DFT results

At the r²SCAN level, AcLiPt2Si2 (space group P-3m1, No. 164) shows an intraband plasma frequency of 4.87 eV, an rms electron group velocity at EF of 6.98 ×10⁵ m/s, a product of resistivity and mean free path of 15.0 ×10⁻¹⁶ Ω m², a minimum plasma frequency of 4.39 eV, a highest plasma frequency ωp in any direction of 5.09 eV and an electrical resistivity times electron mean free path (ρ·λ) for transport along the best axis of 14.0 ×10⁻¹⁶ Ω m².
According to r²SCAN, Mg6Rh2Ag (space group P42/mnm) has an intraband plasma frequency of 4.57 eV, an rms electron group velocity at EF of 5.83 ×10⁵ m/s, a product of resistivity and mean free path of 14.8 ×10⁻¹⁶ Ω m², a minimum plasma frequency of 4.27 eV, a highest plasma frequency ωp in any direction of 5.11 eV and an electrical resistivity times electron mean free path (ρ·λ) for transport along the best axis of 12.4 ×10⁻¹⁶ Ω m².
According to r²SCAN, YMoC2 (space group Pnma) has an intraband plasma frequency of 3.23 eV, an rms electron group velocity at EF of 4.02 ×10⁵ m/s, a product of resistivity and mean free path of 20.8 ×10⁻¹⁶ Ω m², a minimum plasma frequency of 2.66 eV, a highest plasma frequency ωp in any direction of 3.78 eV and an electrical resistivity times electron mean free path (ρ·λ) for transport along the best axis of 16.6 ×10⁻¹⁶ Ω m².
At the r²SCAN level, Y2AgGa3 (space group Cm) shows an intraband plasma frequency of 3.42 eV, an rms electron group velocity at EF of 4.64 ×10⁵ m/s, a product of resistivity and mean free path of 21.2 ×10⁻¹⁶ Ω m², a minimum plasma frequency of 3.11 eV, a highest plasma frequency ωp in any direction of 3.80 eV and an electrical resistivity times electron mean free path (ρ·λ) for transport along the best axis of 17.8 ×10⁻¹⁶ Ω m².
At the r²SCAN level, Mg5Au2 (space group Ibam) shows an intraband plasma frequency of 6.46 eV, an rms electron group velocity at EF of 9.32 ×10⁵ m/s, a product of resistivity and mean free path of 11.7 ×10⁻¹⁶ Ω m², a minimum plasma frequency of 6.21 eV, a highest plasma frequency ωp in any direction of 6.71 eV and an electrical resistivity times electron mean free path (ρ·λ) for transport along the best axis of 10.8 ×10⁻¹⁶ Ω m².
According to r²SCAN, BiLaRh2 (space group Pnma, No. 62) has an intraband plasma frequency of 2.91 eV, an rms electron group velocity at EF of 2.96 ×10⁵ m/s, a product of resistivity and mean free path of 18.4 ×10⁻¹⁶ Ω m², a minimum plasma frequency of 2.47 eV, a highest plasma frequency ωp in any direction of 3.47 eV and an electrical resistivity times electron mean free path (ρ·λ) for transport along the best axis of 12.7 ×10⁻¹⁶ Ω m².
According to r2SCAN+rVV10, La2SeCl2 (space group R-3m) has an intraband plasma frequency of 3.28 eV, an rms electron group velocity at EF of 5.28 ×10⁵ m/s, a product of resistivity and mean free path of 25.3 ×10⁻¹⁶ Ω m², a minimum plasma frequency of 0.31 eV, a highest plasma frequency ωp in any direction of 4.01 eV and an electrical resistivity times electron mean free path (ρ·λ) for transport along the best axis of 16.9 ×10⁻¹⁶ Ω m².
According to r²SCAN, AlCaMgZn2 (space group I-4m2, No. 119) has an intraband plasma frequency of 6.24 eV, an rms electron group velocity at EF of 8.17 ×10⁵ m/s, a product of resistivity and mean free path of 10.8 ×10⁻¹⁶ Ω m², a minimum plasma frequency of 6.12 eV, a highest plasma frequency ωp in any direction of 6.47 eV and an electrical resistivity times electron mean free path (ρ·λ) for transport along the best axis of 10.6 ×10⁻¹⁶ Ω m².
At the r²SCAN level, Ag3Hf2Pd (space group P4mm, No. 99) shows an intraband plasma frequency of 3.13 eV, an rms electron group velocity at EF of 5.21 ×10⁵ m/s, a product of resistivity and mean free path of 26.9 ×10⁻¹⁶ Ω m², a minimum plasma frequency of 1.76 eV, a highest plasma frequency ωp in any direction of 3.63 eV and an electrical resistivity times electron mean free path (ρ·λ) for transport along the best axis of 20.1 ×10⁻¹⁶ Ω m².
At the r²SCAN level, Ba2Ga4Pd3Pt (space group P-4m2, No. 115) shows an intraband plasma frequency of 4.36 eV, an rms electron group velocity at EF of 5.51 ×10⁵ m/s, a product of resistivity and mean free path of 15.1 ×10⁻¹⁶ Ω m², a minimum plasma frequency of 2.93 eV, a highest plasma frequency ωp in any direction of 4.93 eV and an electrical resistivity times electron mean free path (ρ·λ) for transport along the best axis of 11.5 ×10⁻¹⁶ Ω m².
According to r2SCAN+U, CaNi2O4 (space group Cmcm, No. 63) has an intraband plasma frequency of 1.70 eV, an rms electron group velocity at EF of 2.66 ×10⁵ m/s, a product of resistivity and mean free path of 48.8 ×10⁻¹⁶ Ω m², a minimum plasma frequency of 1.05 eV, a highest plasma frequency ωp in any direction of 2.32 eV and an electrical resistivity times electron mean free path (ρ·λ) for transport along the best axis of 27.3 ×10⁻¹⁶ Ω m².
According to r2SCAN+rVV10, SbTbZr (space group I4/mmm, No. 139) has an intraband plasma frequency of 3.18 eV, an rms electron group velocity at EF of 3.24 ×10⁵ m/s, a product of resistivity and mean free path of 17.4 ×10⁻¹⁶ Ω m², a minimum plasma frequency of 2.63 eV, a highest plasma frequency ωp in any direction of 3.42 eV and an electrical resistivity times electron mean free path (ρ·λ) for transport along the best axis of 15.2 ×10⁻¹⁶ Ω m².
According to r²SCAN, 3R-CaSi2 (space group R-3m) has an intraband plasma frequency of 2.08 eV, an rms electron group velocity at EF of 3.91 ×10⁵ m/s, a product of resistivity and mean free path of 53.0 ×10⁻¹⁶ Ω m², a minimum plasma frequency of 1.82 eV, a highest plasma frequency ωp in any direction of 2.53 eV and an electrical resistivity times electron mean free path (ρ·λ) for transport along the best axis of 49.0 ×10⁻¹⁶ Ω m².
According to r²SCAN, Ta3Mo3B4 (space group Amm2) has an intraband plasma frequency of 4.24 eV, an rms electron group velocity at EF of 4.88 ×10⁵ m/s, a product of resistivity and mean free path of 14.0 ×10⁻¹⁶ Ω m², a minimum plasma frequency of 3.94 eV, a highest plasma frequency ωp in any direction of 4.49 eV and an electrical resistivity times electron mean free path (ρ·λ) for transport along the best axis of 12.6 ×10⁻¹⁶ Ω m².
At the r²SCAN level, La2Pt6SnB (space group R-3m) shows an intraband plasma frequency of 3.21 eV, an rms electron group velocity at EF of 3.85 ×10⁵ m/s, a product of resistivity and mean free path of 21.0 ×10⁻¹⁶ Ω m², a minimum plasma frequency of 3.01 eV, a highest plasma frequency ωp in any direction of 3.58 eV and an electrical resistivity times electron mean free path (ρ·λ) for transport along the best axis of 15.5 ×10⁻¹⁶ Ω m².
According to r²SCAN, Al2Pd8Sb (space group C2/m, No. 12) has an intraband plasma frequency of 5.01 eV, an rms electron group velocity at EF of 6.28 ×10⁵ m/s, a product of resistivity and mean free path of 13.1 ×10⁻¹⁶ Ω m², a minimum plasma frequency of 4.49 eV, a highest plasma frequency ωp in any direction of 5.46 eV and an electrical resistivity times electron mean free path (ρ·λ) for transport along the best axis of 12.1 ×10⁻¹⁶ Ω m².